Simulation summary

Q: What does LDA give for a neutral Cl vacancy (6-fold site) in Rb2NaIrCl6 (I4/m) (30-atom cell)?
A: The cell spin magnetic moment is 1 μB and the maximum spin magnetic moment on a single atom is 0.647 μB.

Task: estimate the r²SCAN-L result for F substituting for O (2-fold site) in BaO8Cl2 (Fddd) (1 in 32).
Answer: cell spin magnetic moment 1 μB and maximum spin magnetic moment on a single atom 0.292 μB

Q: What does PBEsol give for neutral hydrogen in an interstitial position in Li4NpO5 (#87) (30-atom cell)?
A: The cell spin magnetic moment is 4 μB and the maximum spin magnetic moment on a single atom is 1.393 μB.

Task: estimate the PBEsol result for zirconium-site manganese in c-Zr3N4 (#220) (1 in 12) (remark: doubtful: the moment doesn't fit the electron count, so bands are partly filled on this k-mesh).
Answer: cell spin magnetic moment 3.225 μB and maximum spin magnetic moment on a single atom 3.007 μB

Q: What does BEEF-vdW give for antimony-site titanium in a sheet of SbBO3 (1 in 6)?
A: The cell spin magnetic moment is 1 μB and the maximum spin magnetic moment on a single atom is 0.801 μB.

Task: estimate the PBEsol result for manganese-site indium in MnCr2SnO6 (#146) (1 in 4) (remark: doubtful: the moment doesn't fit the electron count, so bands are partly filled on this k-mesh).
Answer: cell spin magnetic moment 9.854 μB and maximum spin magnetic moment on a single atom 4.073 μB

Task: estimate the PBEsol result for the neutral oxygen vacancy (site 1 of 7) in K2Cu3Ge5O14 (#2) (48-atom cell).
Answer: cell spin magnetic moment 4 μB and maximum spin magnetic moment on a single atom 0.613 μB

Q: What does WC give for fluorine-site oxygen (site 1 of 2) in AgBF4 (#63) (1 in 24)?
A: The cell spin magnetic moment is 1 μB and the maximum spin magnetic moment on a single atom is 0.367 μB.

Q: What does r²SCAN give for a neutral Ti interstitial in Zr2TiGeO8 (C222) (48-atom cell)?
A: The cell spin magnetic moment is 2 μB and the maximum spin magnetic moment on a single atom is 0.378 μB.

Q: What does AM05 give for neutral lithium in an interstitial position in Rb2RhF6 (#164) (27-atom cell)?
A: The cell spin magnetic moment is 2 μB and the maximum spin magnetic moment on a single atom is 0.624 μB.

Task: estimate the r²SCAN result for the neutral lithium vacancy (site 2 of 3) in Li5CuO4 (#12) (40-atom cell).
Answer: cell spin magnetic moment 1 μB and maximum spin magnetic moment on a single atom 0.193 μB

Q: What does r²SCAN give for sulfur-site carbon (site 4 of 5) in 15R-ZnS (20% C) (remark: doubtful: the moment doesn't fit the electron count, so bands are partly filled on this k-mesh)?
A: The cell spin magnetic moment is 1.791 μB and the maximum spin magnetic moment on a single atom is 0.901 μB.

Q: What does r²SCAN give for a neutral Zn interstitial in ZnVF5 (C2/c) (28-atom cell)?
A: The cell spin magnetic moment is 10 μB and the maximum spin magnetic moment on a single atom is 2.089 μB.

Q: What does r²SCAN give for the neutral arsenic vacancy (next to 2 Al and 2 Ga) in GaAl5P4As2 (#8) (36-atom cell) (remark: doubtful)?
A: The cell spin magnetic moment is 0.499 μB and the maximum spin magnetic moment on a single atom is 0.048 μB.

Task: estimate the r²SCAN+D3(BJ) result for the neutral lanthanum vacancy (site 3 of 4) in La4YLuO9 (#8) (30-atom cell).
Answer: cell spin magnetic moment 3 μB and maximum spin magnetic moment on a single atom 0.635 μB

Task: estimate the r²SCAN result for the neutral potassium vacancy (next to 6 Bi and 8 K) in K5AuBi2 (#166) (32-atom cell) (remark: doubtful).
Answer: cell spin magnetic moment 0.997 μB